{"formula": "Rb2Mg3GeAs4", "sg": "C222", "xc": "r2SCAN+rVV10", "modulus of the germanium nuclear quadrupole coupling e²Qq/h [MHz]": 3.42, "highest nuclear quadrupole resonance frequency of germanium [MHz]": 0.570, "electric field gradient (EFG) Vzz at arsenic nuclei [×10²¹ V/m²]": 21.9, "(Vxx − Vyy)/Vzz at the As site": 0.27, "modulus of the arsenic nuclear quadrupole coupling e²Qq/h [MHz]": 165, "highest nuclear quadrupole resonance frequency of arsenic [MHz]": 83.3}
{"formula": "Cs3HICl", "sg": "P21/m, #11", "xc": "r2SCAN+rVV10", "modulus of the iodine nuclear quadrupole coupling e²Qq/h [MHz]": 27.2, "highest nuclear quadrupole resonance frequency of iodine [MHz]": 7.98, "electric field gradient (EFG) Vzz at chlorine nuclei [×10²¹ V/m²]": -0.56, "(Vxx − Vyy)/Vzz at the Cl site": 0.20, "modulus of the chlorine nuclear quadrupole coupling e²Qq/h [MHz]": 1.10, "highest nuclear quadrupole resonance frequency of chlorine [MHz]": 0.556}
{"formula": "CaNiAsN", "sg": "P4/nmm", "xc": "r²SCAN", "modulus of the nickel nuclear quadrupole coupling e²Qq/h [MHz]": 8.74, "highest nuclear quadrupole resonance frequency of nickel [MHz]": 4.37, "electric field gradient (EFG) Vzz at arsenic nuclei [×10²¹ V/m²]": 2.60, "(Vxx − Vyy)/Vzz at the As site": 0.00, "modulus of the arsenic nuclear quadrupole coupling e²Qq/h [MHz]": 19.5, "highest nuclear quadrupole resonance frequency of arsenic [MHz]": 9.76}
{"formula": "Al3Au2PdZr3", "sg": "P-62m, #189", "xc": "r²SCAN", "modulus of the palladium nuclear quadrupole coupling e²Qq/h [MHz]": 67.7, "highest nuclear quadrupole resonance frequency of palladium [MHz]": 20.3, "electric field gradient (EFG) Vzz at aluminum nuclei [×10²¹ V/m²]": 0.80, "(Vxx − Vyy)/Vzz at the Al site": 0.31, "modulus of the aluminum nuclear quadrupole coupling e²Qq/h [MHz]": 2.84, "highest nuclear quadrupole resonance frequency of aluminum [MHz]": 0.836}